Computed values

* monoclinic La4N2Se3 (space group C2/c): r²SCAN+rVV10 highest phonon frequency 531 cm-1, highest longitudinal phonon frequency at gamma 531 cm-1, mean phonon frequency 186 cm-1, Debye temperature of the mean phonon frequency 356 K, widest phonon gap 103 cm-1, zero point energy 34.5 meV/atom
* orthorhombic Y2Se2S (space group Cmcm): r²SCAN highest phonon frequency 337 cm-1, highest longitudinal phonon frequency at gamma 337 cm-1, mean phonon frequency 157 cm-1, Debye temperature of the mean phonon frequency 301 K, widest phonon gap 0 cm-1, zero point energy 29.2 meV/atom
* SrZr4N6 (space group Cmcm): r²SCAN highest phonon frequency 834 cm-1, mean phonon frequency 349 cm-1, Debye temperature of the mean phonon frequency 669 K, widest phonon gap 13 cm-1, zero point energy 64.9 meV/atom, isochoric specific heat at 298 K 0.396 J/(g K)
* hexagonal Na6MnTe4 (space group P63mc): r²SCAN+rVV10 highest phonon frequency 219 cm-1, highest longitudinal phonon frequency at gamma 219 cm-1, mean phonon frequency 117 cm-1, Debye temperature of the mean phonon frequency 225 K, widest phonon gap 13 cm-1, zero point energy 21.8 meV/atom
* rhombohedral CrGeSe3 (space group R-3): r²SCAN+rVV10 highest phonon frequency 333 cm-1, mean phonon frequency 176 cm-1, Debye temperature of the mean phonon frequency 338 K, widest phonon gap 34 cm-1, zero point energy 32.8 meV/atom, isochoric specific heat at 298 K 0.322 J/(g K)
* SrCaZnP2 (space group Cmc21): r²SCAN highest phonon frequency 334 cm-1, highest longitudinal phonon frequency at gamma 334 cm-1, mean phonon frequency 184 cm-1, Debye temperature of the mean phonon frequency 352 K, widest phonon gap 0 cm-1, zero point energy 34.2 meV/atom
* rhombohedral Cu3NbTeSe3 (space group R3m): r²SCAN highest phonon frequency 319 cm-1, highest longitudinal phonon frequency at gamma 317 cm-1, mean phonon frequency 153 cm-1, Debye temperature of the mean phonon frequency 293 K, widest phonon gap 63 cm-1, zero point energy 28.4 meV/atom
* pyrite-type MgSe2: r²SCAN highest phonon frequency 296 cm-1, highest longitudinal phonon frequency at gamma 296 cm-1, mean phonon frequency 170 cm-1, Debye temperature of the mean phonon frequency 327 K, widest phonon gap 61 cm-1, zero point energy 31.7 meV/atom
* orthorhombic TmPS (space group Pnma): r²SCAN (remark: may be too low, without LO-TO splitting) highest phonon frequency 418 cm-1
* cubic Ba2CdReO6 (space group Fm-3m): r²SCAN (remark: has imaginary modes; may be too low, without LO-TO splitting) highest phonon frequency 818 cm-1
* rhombohedral ordered Mg0.5Cd0.5S (space group R-3m): r²SCAN highest phonon frequency 369 cm-1, highest longitudinal phonon frequency at gamma 366 cm-1, mean phonon frequency 182 cm-1, Debye temperature of the mean phonon frequency 348 K, widest phonon gap 0 cm-1, zero point energy 33.8 meV/atom
* TmAgSe2 (space group P212121): r²SCAN highest phonon frequency 208 cm-1, highest longitudinal phonon frequency at gamma 208 cm-1, mean phonon frequency 111 cm-1, Debye temperature of the mean phonon frequency 214 K, widest phonon gap 0 cm-1, zero point energy 20.7 meV/atom